First-principles data

## amorphous mixed oxide of indium, gallium and zinc in the atomic proportions 1:3:2, O atom (bonded to 1 In and 3 Zn; to 1 In and 2 Zn without the defect; 2.70 Å from the defect) at interstitial H (charge -1; as a hydroxyl; nearest metals Ga at 2.3 Å, Zn at 2.4 Å, Zn at 2.7 Å, In at 2.8 Å and Ga at 2.8 Å)
HSE06 on r2SCAN geometries results
remark: such values missed their lab check; a learned potential made the glass; metals trap two of the electrons, and in HSE06 such forms are almost never as stable as charge +1; includes a lasting rearrangement of the glass
nuclear quadrupole coupling constant C_Q of ¹⁷O: -1.91 MHz

## beta-gallium sesquioxide, interstitial Fe atom, defect charge +3, spin moment 5 μ<sub>B</sub>, concentration 1·10²⁰ cm⁻³, neglecting scattering by free electrons and holes
HSE06 (partly with r2SCAN force constants) + T-matrix and Boltzmann transport results
remark: the same calculation in r2SCAN missed its lab check on dopants that give free carriers; the defect's scattering is probably a little low; leaves out scattering by the defect's spin or reorientation; the longest shear waves are probably too slow; rough, as a distortion around the defect is nearly unstable
mean phonon relaxation rate due to defect scattering at 1 THz: 4.5 ns⁻¹